Calculated properties

TiN(111) with a complete NH monolayer at the would-be N positions, F atom (bonded to Ti of the surface; one of 2 alike) of reacted ClF3 (split into ClF2 (on Ti) and F (on Ti)), surface concentration Γ = 1.08 nm⁻²; RPBE ΔSCF on r²SCAN+rVV10 geometries (remark: not checked against measurements; an idealized termination; other products may be lower); core-level F 1s binding-energy shift (relative to F bonded to Cl in gaseous ClF3, a mean over 3 such atoms, after adding the adsorbate-free surface's work function): -6.55 eV
α-cristobalite SiO2(101) slab bearing 4.9 single silanols (≡Si-OH) per square nanometer of surface, band of the bend of OH bonded to Si (mixed with the Si-O stretch of OH bonded to Si; motion of the slab's own bonds; the 3rd highest in wavenumber of 3 such; one mode per cell) at the reacting site before the step O-Ru(C5H5)(CO)2* + H2O → O-Ru(OH)(CO)2* + CpH (earlier: RuCpEt(CO)2 binds at O-H and loses Et as C2H6), 1.6 nm² supercell; r²SCAN+rVV10 (remark: not checked against measurements); infrared intensity (per cell, field normal to the surface): 33 km/mol